Simulation summary

DFT (LDA) predicts that a (110)-oriented BiIrSc surface (F-43m) (11.3 Å film) has a N(E) within ~0.2 eV of EF of 0.784 states/eV per atom. DFT-HSE06 predicts that Ir8Mo (I4/mmm) has a N(E) within ~0.2 eV of EF of 0.581 states/eV per atom.